Computed values

- LaMgBeH7 (Cm): r²SCANh computed least direct gap 4.28 eV, density 2.96 g/cm³
- TaI3Br (P-1): HSE computed least direct gap 1.67 eV, computed band gap with spin-orbit coupling 1.41 eV
- tetragonal Cu2Te4TiZn (I-42m, No. 121): HSE computed least direct gap 1.31 eV
- O3-type sodium chromium disulfide: GGA-PBE computed least direct gap 1.32 eV